(101) Mg$_4$NbRh$_5$ surface (space group No. 123), 12.2 Å film / OFR2 / mean density of states in a window of roughly ±0.2 eV centred on E$_F$: 0.629 states/eV per atom
RuWO5 (space group Pmma), (100) surface, 7.7 Å film / PBEsol / mean density of states in a window of roughly ±0.2 eV centred on E$_F$: 0.395 states/eV per atom
Pt$_3$Te$_2$ (space group No. 155) / PBEsol / mean density of states in a window of roughly ±0.2 eV centred on E$_F$: 0.308 states/eV per atom / VRH shear modulus G: 37.71 GPa / E$_{Hill}$: 102.7 GPa / stiffness matrix element C11: 187.5 GPa / stiffness matrix element C12: 116.5 GPa / stiffness matrix element C13: 78.67 GPa
(010) W$_7$Ag surface (space group No. 65), 11.1 Å film / r²SCAN+rVV10+SOC / mean density of states in a window of roughly ±0.2 eV centred on E$_F$: 0.661 states/eV per atom
(001) Sc$_2$Pd$_2$Ga surface (space group No. 71), 11.5 Å film / HSE06 / mean density of states in a window of roughly ±0.2 eV centred on E$_F$: 0.454 states/eV per atom
ErSnGe (space group No. 63) / r2SCAN / mean density of states in a window of roughly ±0.2 eV centred on E$_F$: 1.514 states/eV per atom / spin polarisation of the electronic states near the Fermi level: -74.78 % / maximum atom-resolved spin moment: 2.917 μB
Sc$_3$Pd$_2$Zn, (110) surface slab, about 9 Å thick, with Au for the outermost Pd / BEEF-vdW / mean density of states in a window of roughly ±0.2 eV centred on E$_F$: 0.941 states/eV per atom
(110) Pt$_8$Sb surface (space group No. 139), 11.9 Å film / r2SCAN / mean density of states in a window of roughly ±0.2 eV centred on E$_F$: 1.067 states/eV per atom
V5Sn (space group Cmmm), (100) surface, 6.5 Å film / LDA / mean density of states in a window of roughly ±0.2 eV centred on E$_F$: 1.334 states/eV per atom
(110) Hf$_3$Au$_5$ surface (space group No. 123), 9.9 Å film / r2SCAN / mean density of states in a window of roughly ±0.2 eV centred on E$_F$: 0.429 states/eV per atom
Hf2PtAu (space group P21/m), (100) surface, 10.2 Å film / BEEF-vdW (remark: doubtful) / mean density of states in a window of roughly ±0.2 eV centred on E$_F$: 0.674 states/eV per atom
YPdAuIn (space group No. 216) / rev-vdW-DF2 / mean density of states in a window of roughly ±0.2 eV centred on E$_F$: 0.525 states/eV per atom / average v$_F$: 6.826 10⁵ m/s
V4Cr3 (space group Cm), (010) surface, 7.2 Å film / HSE06 / mean density of states in a window of roughly ±0.2 eV centred on E$_F$: 0.671 states/eV per atom
(110) CoPd$_2$Al$_3$ surface (space group No. 123), 8.2 Å film / HSE06 / mean density of states in a window of roughly ±0.2 eV centred on E$_F$: 0.255 states/eV per atom / spin polarisation of the electronic states near the Fermi level: 1.08 % / maximum atom-resolved spin moment: 1.706 μB
CaZn2Si2 (space group I4/mmm), (100) surface, 4.2 Å film / LDA (remark: doubtful) / mean density of states in a window of roughly ±0.2 eV centred on E$_F$: 0.409 states/eV per atom
Y$_2$ScRh$_3$ (space group No. 65) / r²SCAN+SOC (remark: doubtful) / mean density of states in a window of roughly ±0.2 eV centred on E$_F$: 0.372 states/eV per atom
(101) Ta$_4$PtNi surface (space group No. 124), 7.8 Å film / BEEF-vdW / mean density of states in a window of roughly ±0.2 eV centred on E$_F$: 0.954 states/eV per atom
(10-11) PdNi$_2$ surface (space group No. 164), 8.8 Å film / r²SCAN+rVV10 / mean density of states in a window of roughly ±0.2 eV centred on E$_F$: 1.010 states/eV per atom / spin polarisation of the electronic states near the Fermi level: -63.21 % / maximum atom-resolved spin moment: 0.983 μB
(100) V$_2$TaNb$_2$C$_5$ surface (space group No. 12), 13.3 Å film / PBEsol / mean density of states in a window of roughly ±0.2 eV centred on E$_F$: 0.403 states/eV per atom
LaPd$_4$Sn$_6$, (001) surface slab, about 10 Å thick (on the ordered crystal's own axes) / PBEsol (remark: doubtful) / mean density of states in a window of roughly ±0.2 eV centred on E$_F$: 0.404 states/eV per atom
(110) TaNbW$_2$ surface (space group No. 225), 9.1 Å film / MS1 / mean density of states in a window of roughly ±0.2 eV centred on E$_F$: 0.858 states/eV per atom
(111) Mn$_3$Ir surface (space group No. 221), 4.1 Å film / rev-vdW-DF2 / mean density of states in a window of roughly ±0.2 eV centred on E$_F$: 1.133 states/eV per atom
(001) PdAu$_3$Sn$_6$ surface (space group No. 14), 4.8 Å film / BEEF-vdW / mean density of states in a window of roughly ±0.2 eV centred on E$_F$: 0.414 states/eV per atom
(001) ScIrGa surface (space group No. 62), 7.5 Å film / r2SCAN / mean density of states in a window of roughly ±0.2 eV centred on E$_F$: 0.771 states/eV per atom
(11-20) LaYGa$_2$Al$_2$ surface (space group No. 164), 6.4 Å film / PBEsol / mean density of states in a window of roughly ±0.2 eV centred on E$_F$: 0.797 states/eV per atom
SrAg2SbAs (space group P4/nmm), (100) surface, 6.9 Å film / HISS (remark: doubtful) / mean density of states in a window of roughly ±0.2 eV centred on E$_F$: 0.323 states/eV per atom
Mn2FeSn (space group F-43m), (110) surface, 4.2 Å film / HSE06 / mean density of states in a window of roughly ±0.2 eV centred on E$_F$: 0.292 states/eV per atom / spin polarisation of the electronic states near the Fermi level: -17.36 % / maximum atom-resolved spin moment: 4.340 μB
LiSnS2 (space group R-3m) / HSE06 / mean density of states in a window of roughly ±0.2 eV centred on E$_F$: 0.313 states/eV per atom / average v$_F$: 5.499 10⁵ m/s
(10-10) LaPdPb surface (space group No. 189), 6.7 Å film / r²SCAN+rVV10 / mean density of states in a window of roughly ±0.2 eV centred on E$_F$: 0.742 states/eV per atom
(010) RhPd$_5$ surface (space group No. 65), 11.6 Å film / WC / mean density of states in a window of roughly ±0.2 eV centred on E$_F$: 2.103 states/eV per atom
(10-11) 2H-Ag surface, 10.9 Å film / BEEF-vdW / mean density of states in a window of roughly ±0.2 eV centred on E$_F$: 0.297 states/eV per atom
(100) TiRh$_5$Zn$_2$ surface (space group No. 139), 9.8 Å film / HSE06 / mean density of states in a window of roughly ±0.2 eV centred on E$_F$: 0.499 states/eV per atom